{"formula": "In4GeS3(100)", "sg": "Pmmn, no. 59", "case": "11.1 Å slab", "xc": "DFT (PBEsol)", "density of states within about 0.2 eV of the Fermi level [states/eV per atom]": 0.302}
{"formula": "ZnVO3", "sg": "Pnma", "case": "(001) surface, 5.0 Å film", "xc": "AM05", "density of states within about 0.2 eV of the Fermi level [states/eV per atom]": 0.269, "spin polarisation near the Fermi level [%]": 99.83, "largest spin moment on one atom [μB]": 0.973}
{"formula": "AlInLa", "sg": "P31m, no. 157", "case": "neutral In-on-Al antisite (next to 6 In and 3 La), simulation box of 27 atoms", "xc": "HISS", "density of states within about 0.4 eV of the Fermi level [states/eV per atom]": 0.459}
{"formula": "Ga5RuY", "sg": "P4/mmm, no. 123", "case": "substitutional Co impurity at the Ru site, 1 out of 4", "xc": "DFT (r2SCAN)", "substitution energy [eV]": 0.43}
{"formula": "Ca2RhPd3Ge4", "sg": "P-4m2", "case": "neutral Pd vacancy (4-fold site), 40-atom cell", "xc": "MS2", "density of states within about 0.4 eV of the Fermi level [states/eV per atom]": 0.446}
{"formula": "YFrO2(11-20)", "sg": "P63/mmc, no. 194", "case": "8.9 Å slab", "xc": "hybrid DFT (HSE06)", "calculated band gap [eV]": 2.40}
{"formula": "Al7Ta6", "sg": "R-3m, no. 166", "xc": "PET-OMat-S (machine-learned potential)", "bulk modulus [GPa]": 153}
{"formula": "CuSr", "sg": "P63/mmc, no. 194", "case": "substitutional Pt impurity at the Cu site (site 2 of 2), 1 out of 16", "xc": "rev-vdW-DF2", "remark": "doubtful: it includes the strain energy of another functional's geometry", "substitution energy [eV]": -1.37}
{"formula": "Zn6CuV", "sg": "P4/mmm, no. 123", "case": "neutral vanadium vacancy defect, 32-atom host supercell, chemical potentials taken from the elemental phases", "xc": "hybrid DFT (HSE06)", "remark": "doubtful: it includes the strain energy of another functional's geometry", "formation energy [eV]": -0.76}
{"formula": "GaRh2LaGe", "sg": "I4mm, no. 107", "case": "substitutional In impurity at the Ga site, 1 out of 5", "xc": "DFT (r2SCAN)", "lattice constant a [Å]": 4.264, "lattice constant c [Å]": 10.52, "mean distance from the doped site to its 5 nearest neighbours [Å]": 2.652, "change in volume per atom [%]": 1.775}
{"formula": "Ga3AuV12", "sg": "Pmmm, no. 47", "case": "neutral Ga vacancy defect (site 2 of 2), 32-atom host supercell, chemical potentials taken from the elemental phases", "xc": "AM05", "remark": "doubtful: it includes the strain energy of another functional's geometry", "formation energy [eV]": 4.28}
{"formula": "Ti2Hf3Se9Te", "sg": "P3m1, no. 156", "xc": "r2SCAN+D3(BJ)", "density of states within about 0.4 eV of the Fermi level [states/eV per atom]": 0.209}
{"formula": "CuAgCs2O4", "sg": "Amm2, no. 38", "case": "neutral Cu vacancy defect, simulation box of 32 atoms", "xc": "r2SCAN+rVV10", "net spin moment of the cell [μB]": 3, "largest spin moment on one atom [μB]": 0.734}
{"formula": "FeSi-type AlPt", "case": "substitutional Sn impurity at the Pt site, 1 out of 16", "xc": "r2SCAN+SOC", "density of states within about 0.4 eV of the Fermi level [states/eV per atom]": 0.227}
{"formula": "Mo2CrCN2", "sg": "P-6m2, no. 187", "case": "substitutional P impurity at the N site, 1 out of 8", "xc": "optB88-vdW", "remark": "doubtful: it includes the strain energy of another functional's geometry", "substitution energy [eV]": 1.47}
{"formula": "VMgO3", "sg": "Cmcm, no. 63", "xc": "DFT-LDA", "largest spin moment on one atom [μB]": 1.108}
{"formula": "PtTeS4", "sg": "P-1", "xc": "rVV10", "shear modulus (Hill average) [GPa]": 17.20, "Young's modulus (Hill average) [GPa]": 45.03, "Poisson's ratio (Hill average)": 0.309}
{"formula": "Ga4PAsSb2", "sg": "I-4, no. 82", "case": "substitutional Te impurity at the P site, 1 out of 4", "xc": "DFT-LDA", "remark": "doubtful: it includes the strain energy of another functional's geometry", "substitution energy [eV]": 0.87}
{"formula": "Sr3V2O8 (strontium orthovanadate)", "sg": "R-3m, no. 166", "case": "substitutional As impurity at the O site (2-fold site), 1 out of 16", "xc": "DFT (r2SCAN)", "remark": "doubtful: the cell's symmetry or starting geometry may have kept it from a lower structure", "mean distance from the doped site to its nearest neighbour [Å]": 2.282}
{"formula": "wolframite-type indium vanadate", "sg": "P2/c, no. 13", "case": "substitutional Mn impurity at the In site, 1 out of 4", "xc": "DFT (PBEsol)", "remark": "doubtful: two programs disagree under PBEsol", "substitution energy [eV]": 0.33}
{"formula": "Li2YO6I", "sg": "R-3", "case": "(11-20) surface, 5.1 Å film", "xc": "HISS", "calculated smallest direct gap [eV]": 4.018}
{"formula": "Ga5IrZr", "sg": "P4/mmm, no. 123", "case": "substitutional Hf impurity at the Zr site, 1 out of 4", "xc": "DFT (r2SCAN)", "density of states within about 0.4 eV of the Fermi level [states/eV per atom]": 0.341}
{"formula": "rock-salt tin monoselenide", "case": "substitutional Co impurity at the Sn site, doped with 3.7% cobalt", "xc": "DFT (PBEsol)", "largest spin moment on one atom [μB]": 2.014}
{"formula": "CuTa2O6 (copper(II) tantalate)", "sg": "P-1, no. 2", "case": "(001) face, 11.9 Å slab", "xc": "DFT (r2SCAN)", "remark": "not the ground state", "largest spin moment on one atom [μB]": 0.705}